First-principles data

1. wurtzite AlN in No. 186, pair made of hafnium at the aluminum position and oxygen at the nitrogen position (Hf_Al–O_N), charge +1, spin 1/2, about C1 symmetry, nucleus: N with 3 Al at 1.87 to 1.90 Å and 1 Hf at 2.10 Å, 2.1 Å from the atom with the most spin: PBEsol on HSE06 geometries isotropic hyperfine parameter A_iso of ¹⁴N 14.8 MHz, dipolar hyperfine coupling T of ¹⁴N (A∥ = A_iso + 2T) 1.80 MHz, ¹⁴N nuclear quadrupole coupling constant -0.71 MHz, Voronoi spin population of the atom 0.044 electrons